Calculated properties

r²SCAN+U predicts that monoclinic MgFeVMo3O14 (P21, no. 4) has a density of 3.62 g/cm³ and an energy above competing phases of 16 meV/atom.